When vacancy-mediated Mo diffusion in trigonal tungsten semicarbide (W2C) [No. 162] (on W's site, paired with a vacancy of W) is calculated with optB86b-vdW on r2SCAN geometries (remark: not checked against measurements; activation energies built on it missed their lab check), the activation energy for migration in the [001] direction is 2.74 eV, the upper bound on the 3D migration barrier is 3.04 eV and the energy of the highest solute–vacancy exchange transition state above the lowest-energy solute–vacancy pair is 2.50 eV.
When a single gas-phase pair of neutral La and Ta atoms (lowest electronic state found, relative to the separate atoms) is calculated with scalar-relativistic MP2 (remark: not checked against measurements; lacks spin-orbit coupling, which matters here), the interaction energy at a separation of 1.1 Å is 192.0 eV, the interaction energy at a separation of 1.2 Å is 123.6 eV, the interaction energy at a separation of 1.3 Å is 79.01 eV, the interaction energy at a separation of 1.4 Å is 50.21 eV, the interaction energy at a separation of 1.5 Å is 30.69 eV and the interaction energy at a separation of 2 Å is -1.462 eV.
When Ge DB with Ge_2O backbonding near the GeO2/Ge(001) interface (0.9 Å into the Ge from interface 1, total charge 0, reaction: Ge-H → bare Ge + H on a nearby anion) is calculated with r2SCAN (remark: one path at one site in one model; not checked against measurements), the activation energy of the forward reaction is 0.80 eV, the back-reaction barrier, Eb,rev is 0.05 eV and the energy of the final state relative to the initial state is 0.75 eV.
When a single gas-phase pair of neutral Ar and W atoms (lowest electronic state found, spin-unrestricted) is calculated with scalar-relativistic ωB97M-V (remark: unlike r2SCAN's), the net number of unpaired spins at a separation of 1.2 Å is 0.00, the net number of unpaired spins at a separation of 2.2 Å is 4 and the net number of unpaired spins at a separation of 2.4 Å is 4.
We ran PBEsol on rutile TiO2 with 1 Ti replaced by Zr in a supercell of 8 formula units ((101) film clamped to the lattice of MoO2, space group P1, the ideal rutile cell's axes) (remark: not checked against measurements; for one orientation of the dopants; undoped rutile TiO2 comes out much too soft; includes local shifts around the defects) and found that its average a-axis polar displacement of titanium atoms is 0.015 Å, its average b-axis polar displacement of titanium atoms is 0.059 Å and its average Ti polar off-centering along c is 0.004 Å.
We ran r2SCAN on an In atom (neighbours O at 1.98, 2.04, 2.09 and 2.10 Å; nearest metal In at 3.06 Å; 2.56 Å from the defect) at an O vacancy (charge +1; the missing O was bonded to 4 In; nearest metals In at 2.1 Å, In at 2.2 Å, In at 2.6 Å, In at 2.6 Å and In at 3.7 Å) in amorphous In-Ga-Zn-O (In:Ga:Zn = 3:1:1) (remark: not checked against measurements; a learned potential made the glass; the structure isn't a minimum in HSE06; it may ionize in a larger cell; this method's Ga and In couplings were 30 to 70% too small in two measured radicals; the isotropic part lacks core polarization; this form is never the stable one in HSE06) and found that its isotropic part of the ¹¹⁵In hyperfine tensor is 119 MHz, its ¹¹⁵In hyperfine coupling tensor principal component (smallest in magnitude) is 118 MHz, its principal hyperfine parameter Aii of ¹¹⁵In (second largest in magnitude) is 118 MHz and its largest-magnitude principal value of the ¹¹⁵In hyperfine tensor is 121 MHz.
We ran RPBE//rev-vdW-DF2 on an adlayer of acac on Al/Co-terminated CoAl(110) (0.91 nm² cell, acac: acetylacetonate) (remark: not checked against measurements; the surface itself rearranges) and found that its integral formation energy per adsorbate at 3.3 nm⁻² coverage, vs. CH4(g), H2O(g) and H2(g) is 6.52 eV.
When an O atom (neighbours Ga at 1.83 Å (which has 4 O), Ga at 1.85 Å (3 O), Zn at 2.04 Å (4 O); 2.93 Å from the defect) at an O vacancy (charge +1; the missing O was bonded to 1 In and 2 Ga; nearest metals Ga at 1.8 Å, Ga at 2.3 Å, In at 3.3 Å, In at 3.3 Å and Ga at 3.5 Å) in amorphous In-Ga-Zn-O (In:Ga:Zn = 1:2:1) is calculated with HSE06 on r2SCAN geometries (remark: a learned potential made the glass; this form is never the stable one in HSE06), the s-orbital spin population in the atom's PAW sphere is 0.005 electrons and the p contribution to the atom's net spin in its projector augmented-wave (PAW) sphere is 0.048 electrons.
We ran RPBE on rescaled r2SCAN geometries on a free-standing 0.43 nm diameter [111] nanowire of RuSi [Pm-3m] (6 atoms per repeat, as Ru3Si3) and found that its g(EF), electronic density of states per atom at the Fermi level is 0.792 states/(eV atom).
When the In(SiH3)2 + SiH3 dissociation channel of the isolated In(SiH3)3 molecule is calculated with PBE0-D3(BJ)//ωB97X-D3(BJ) (remark: not checked against measurements), the BDE(0 K) is 2.53 eV.
We ran transition-state theory on HSE06-D3(BJ)//r2SCAN+rVV10 on SiH4 adsorbed on Si(100)-(2×1) with two H per dimer, one on each dimer atom (1.18 nm² cell, gas at 10 Pa) (remark: not checked against measurements) and found that its log10 of the equilibrium fractional coverage of the molecular (non-dissociated) precursor state at 250 °C, ignoring its reactions is -7.5.
We ran CCSD(T)//PBE0-D3(BJ) on the gas-phase reaction ZrF(OH)3 → ZrF(OH)2 + OH (remark: not checked against measurements) and found that its BDE at 298 K is 525.8 kJ mol⁻¹.
When cyclo[CCCHCHCH]* → cyclo[CCCCHCH]* + H* on the Al-terminated (100) surface of RuAl is calculated with r2SCAN+rVV10//rev-vdW-DF2 (remark: not checked against measurements), the energy of reaction with all species adsorbed separately is 1.64 eV.
When polar orthorhombic (Pca21) Hf0.5Zr0.5O2 with Sc on 6.25% of the cation sites and compensating vacancies on 1.56% of the O sites ((111) film at +2% biaxial strain, one quasi-random Hf15Zr15Sc2O63 cell, uniform polarization reversal with oxygen crossing the cation planes, through Pbcm) is calculated with LDA (remark: not checked against measurements), the transition-state energy for polarization switching, relative to the initial polar state is 161.2 meV per formula unit, the reaction energy of polarization switching, E_final − E_initial, without dopant rearrangement is -4.1 meV per formula unit and the spontaneous polarisation along c, taken as half the switched charge is 69.3 μC cm⁻².
When a full inhibitor layer of methanesulfonic acid (bound by MeSO3H + NH2* → CH3SO3* + NH3) on NH2/NH-terminated amorphous Si3N4 (4.3 NH2/nm², 4.3 NH/nm²) (1.16 nm² cell, 3.4 molecules per nm²) is calculated with optB88-vdW//r2SCAN+rVV10 (remark: r2SCAN+rVV10 missed its lab check on layers' densities and losses; one patch of a glass that a learned potential made; the slab has a lower form), the total reaction energy of the layer divided by its number of molecules is -1.01 eV and the energy change on re-adsorption of the most loosely bound inhibitor molecule is -0.92 eV.
When the surface reaction CoCl(ads) → Co(ads) + Cl(ads) on Co/Si-terminated CoSi(100) is calculated with rev-vdW-DF2 (remark: this method puts whole depositions too far uphill), the energy of reaction with all species adsorbed separately is 0.78 eV.